Computed values

Formula  Symmetry  Theory  Remark  Reciprocal of the direction-averaged inverse hole effective mass [m_e]
B1 rubidium bromide  -  DFT (PBE)  -  1.548
ordered MgS0.25Se0.5Te0.25  Pmm2  PW91  doubtful  0.713